Simulation summary

At the r2SCAN+rVV10 level, UHBr2 (P63/mmc) shows a net spin moment of 0.00 Bohr magnetons per atom.

According to r2SCAN+rVV10, Np2CeTl2S6 (C2/m) has a net spin moment of 0.73 Bohr magnetons per atom.

At the r2SCAN+U level, CoAg3F6 (P2_1/c) shows a net spin moment of 0.00 Bohr magnetons per atom.

According to DFT (r2SCAN), Sn3Ti5Hf (P6_3/mcm) has a net spin moment of 0.00 Bohr magnetons per atom.

According to DFT (r2SCAN), MnCeNa2S4 (Imma) has a net spin moment of 0.00 Bohr magnetons per atom.

At the DFT (r2SCAN) level, Sc8Sn2Te (C2/m) shows a net spin moment of 0.00 Bohr magnetons per atom.

At the DFT (r2SCAN) level, Sc11Ir4In9 (Cmmm) shows a net spin moment of 0.03 Bohr magnetons per atom.

At the r2SCAN+rVV10 level, Co4Cs7Se8 (C2/c) shows a net spin moment of 0.00 Bohr magnetons per atom.

According to r2SCAN+U, CoSr2RaO5 (I4/mcm) has a net spin moment of 0.00 Bohr magnetons per atom.

At the DFT (r2SCAN) level, Pa4CrO10 (P-1) shows a net spin moment of 0.13 Bohr magnetons per atom.

At the r2SCAN+rVV10 level, AcCeCs2S4 (P2/m) shows a net spin moment of 0.12 Bohr magnetons per atom.

At the DFT (r2SCAN) level, PdCoBaSb2 (P4/nmm) shows a net spin moment of 0.00 Bohr magnetons per atom.

According to DFT (r2SCAN), Cr2Ta4C3P3 (C2/c) has a net spin moment of 0.38 Bohr magnetons per atom.

According to r2SCAN+U, HfNp3Rb2O12 (R-3m) has a net spin moment of 0.00 Bohr magnetons per atom.

At the r2SCAN+U level, Fe17O18 (P-1) shows a net spin moment of 0.00 Bohr magnetons per atom.

According to DFT (r2SCAN), Au2Pd8Ni (P-1) has a net spin moment of 0.29 Bohr magnetons per atom.

At the DFT (r2SCAN) level, Al2CuIr2NiZr2 (P-4m2) shows a net spin moment of 0.00 Bohr magnetons per atom.

At the DFT (r2SCAN) level, Mn2YSi (R3m) shows a net spin moment of 0.00 Bohr magnetons per atom.

At the DFT (r2SCAN) level, Y2CoRhB2N2 (P-4m2) shows a net spin moment of 0.02 Bohr magnetons per atom.

According to DFT (r2SCAN), LaFe9Al2 (P4/mbm) has a net spin moment of 0.00 Bohr magnetons per atom.

At the DFT (r2SCAN) level, YBi2RuO8 (Cmmm) shows a net spin moment of 0.00 Bohr magnetons per atom.

At the DFT (r2SCAN) level, cerium oxyselenide (P-3m1) shows a net spin moment of 0.00 Bohr magnetons per atom.

At the r2SCAN+rVV10 level, Sn3AmI8 (P3m1) shows a net spin moment of 0.58 Bohr magnetons per atom.

According to DFT (r2SCAN), CuRaO2 (Cmcm) has a net spin moment of 0.00 Bohr magnetons per atom.

According to r2SCAN+rVV10, ThCe2K3S6 (C2/m) has a net spin moment of 0.00 Bohr magnetons per atom.

According to r2SCAN+rVV10, NpCsBr6 (C2/c) has a net spin moment of 0.25 Bohr magnetons per atom.

At the DFT (r2SCAN) level, Rh2FeSe4 (C2/m) shows a net spin moment of 0.00 Bohr magnetons per atom.

At the DFT (r2SCAN) level, ZnRh4Fe3 (R-3m) shows a net spin moment of 1.72 Bohr magnetons per atom.

According to r2SCAN+rVV10, Rb2TaI2Br4 (Fmmm) has a net spin moment of 0.00 Bohr magnetons per atom.

According to r2SCAN+rVV10, TiCe2K3Se6 (C2/m) has a net spin moment of 0.25 Bohr magnetons per atom.

At the DFT (r2SCAN) level, IrTiLa (P4/nmm) shows a net spin moment of 0.00 Bohr magnetons per atom.

According to DFT (r2SCAN), Pt12RhFe3 (P4/mmm) has a net spin moment of 0.06 Bohr magnetons per atom.